Calculated properties

AlBPSb (Pm), -3% biaxial strain in the (001) plane
functional: LDA
density of states within about 0.2 eV of the Fermi level: 0.183 states/eV per atom

TiCoAg (I4mm), at 7.5 gigapascals
functional: MS-B86bl
density of states within about 0.2 eV of the Fermi level: 0.504 states/eV per atom
mean Fermi velocity: 2.555 10⁵ m/s

Y2PbSi (Amm2), on the lattice of Y2SiGe
functional: r2SCAN
density of states within about 0.2 eV of the Fermi level: 0.413 states/eV per atom
mean Fermi velocity: 5.306 10⁵ m/s
shear modulus (Hill average): 63.53 GPa
Young's modulus (Hill average): 163.8 GPa
Poisson's ratio (Hill average): 0.289
longitudinal speed of sound in a polycrystal: 5.259 km/s

Ta2CoB2 (Immm)
functional: LAK
density of states within about 0.2 eV of the Fermi level: 0.500 states/eV per atom

RhCuAl6 (P-6m2)
functional: PBEsol
density of states within about 0.2 eV of the Fermi level: 0.348 states/eV per atom

NiPtCuAl3 (Pmm2)
functional: WC
density of states within about 0.2 eV of the Fermi level: 0.431 states/eV per atom

Ni5GaSe2 (I4/mmm), -3% biaxial strain in the (001) plane
functional: LDA (VWN)
density of states within about 0.2 eV of the Fermi level: 0.472 states/eV per atom

rock-salt HfN
functional: revTPSS
density of states within about 0.2 eV of the Fermi level: 0.302 states/eV per atom
mean Fermi velocity: 10.90 10⁵ m/s

Pd2AuSn (P4/mmm)
functional: r2SCAN
density of states within about 0.2 eV of the Fermi level: 0.595 states/eV per atom
mean Fermi velocity: 4.831 10⁵ m/s
shear modulus (Hill average): 33.93 GPa
Young's modulus (Hill average): 94.83 GPa
elastic constant C11: 190.9 GPa
elastic constant C12: 127.3 GPa

Mo4AuGeC2 (P-6m2), uniaxial strain ε = -2.4% along [11-20]
functional: PBEsol
density of states within about 0.2 eV of the Fermi level: 0.605 states/eV per atom
energy relative to the unstrained cell: 6.348 meV/atom
uniaxial stress, positive in tension: -6.120 GPa

fcc Fe (Fm-3m)
functional: LDA
density of states within about 0.2 eV of the Fermi level: 2.043 states/eV per atom
mean Fermi velocity: 2.322 10⁵ m/s
spin polarisation near the Fermi level: -13.72 %
largest spin moment on one atom: 2.267 μB
expt.: ordered moment = 0.7 μB (γ (fcc), for Fe, approximate, metastable γ-Fe at low temperature)

TiCo (Pnma)
functional: optB88-vdW
density of states within about 0.2 eV of the Fermi level: 0.833 states/eV per atom

Sc2OsCu (P4/mmm)
functional: OFR2
density of states within about 0.2 eV of the Fermi level: 0.595 states/eV per atom
mean Fermi velocity: 4.459 10⁵ m/s

AgCo4Ni3 (P3m1), under biaxial strain of -2.25% in the (0001) plane
functional: AM05
density of states within about 0.2 eV of the Fermi level: 1.024 states/eV per atom
spin polarisation near the Fermi level: -66.21 %
largest spin moment on one atom: 1.631 μB

BaCdMnZn2As2O2 (I4mm)
functional: r2SCAN
density of states within about 0.2 eV of the Fermi level: 0.112 states/eV per atom
spin polarisation near the Fermi level: 32.20 %
largest spin moment on one atom: 4.185 μB

TiNbSn2As2 (P4mm), under biaxial strain of +1.5% in the (001) plane
functional: r2SCAN
density of states within about 0.2 eV of the Fermi level: 0.333 states/eV per atom
energy relative to the unstrained cell: 7.172 meV/atom
mean in-plane stress, positive in tension: 3.655 GPa

ordered Sn2Te2.5S0.5 (C2/m)
functional: PBEsol
density of states within about 0.2 eV of the Fermi level: 0.391 states/eV per atom

Sr2Rh2Co (Immm)
functional: PBEsol
density of states within about 0.2 eV of the Fermi level: 1.006 states/eV per atom
spin polarisation near the Fermi level: -43.97 %
largest spin moment on one atom: 1.558 μB

WCo2Zn (P4/mmm), under biaxial strain of -0.8% in the (001) plane
functional: HISS+SOC
density of states within about 0.2 eV of the Fermi level: 0.429 states/eV per atom
mean Fermi velocity: 6.455 10⁵ m/s

Pd5PbAs (P4/mmm), under biaxial strain of -1.6% in the (001) plane
functional: r2SCAN
remark: doubtful
density of states within about 0.2 eV of the Fermi level: 0.360 states/eV per atom
energy relative to the unstrained cell: 5.256 meV/atom

Cd8GaSi (P1), using the In8GaSi cell parameters
functional: HSE06
density of states within about 0.2 eV of the Fermi level: 0.334 states/eV per atom

Pt8Ag (I4/mmm), using the Fe8Ag cell parameters
functional: MVS
density of states within about 0.2 eV of the Fermi level: 0.596 states/eV per atom

Hf2Zr4MnSn2 (Amm2)
functional: HSE06
density of states within about 0.2 eV of the Fermi level: 0.712 states/eV per atom

Y2CoMnCSi2 (Cm)
functional: OFR2
density of states within about 0.2 eV of the Fermi level: 0.467 states/eV per atom

Lu2GeSe (R-3m), using the Lu2SiSe cell parameters
functional: r2SCAN-L
density of states within about 0.2 eV of the Fermi level: 0.151 states/eV per atom
mean Fermi velocity: 5.442 10⁵ m/s

MnFe3Co (I4mm), using the MnFe3Pt cell parameters
functional: TASK
density of states within about 0.2 eV of the Fermi level: 0.777 states/eV per atom
spin polarisation near the Fermi level: -70.12 %
largest spin moment on one atom: 3.525 μB

ordered Ge0.5Si2.5C (Pm)
functional: WC
remark: doubtful: the k-mesh, or the interpolation on it, may be too coarse
density of states within about 0.2 eV of the Fermi level: 0.202 states/eV per atom

MgIrRhAl (F-43m), under biaxial strain of +1% in the (001) plane
functional: WC
density of states within about 0.2 eV of the Fermi level: 0.269 states/eV per atom
mean Fermi velocity: 9.222 10⁵ m/s

Ti3NbCo2 (P4/mmm)
functional: LDA
density of states within about 0.2 eV of the Fermi level: 0.954 states/eV per atom

BaRhO3 (P63/mmc)
functional: LDA
density of states within about 0.2 eV of the Fermi level: 0.557 states/eV per atom

NiSi (Pmmn), +1.12% shear strain between [001] and [010]
functional: r2SCAN
density of states within about 0.2 eV of the Fermi level: 0.258 states/eV per atom
mean Fermi velocity: 6.158 10⁵ m/s
energy relative to the unstrained cell: 0.608 meV/atom
shear stress: 1.540 GPa

WC-type RuB, at 6 gigapascals
functional: r2SCAN
density of states within about 0.2 eV of the Fermi level: 0.253 states/eV per atom
mean Fermi velocity: 7.171 10⁵ m/s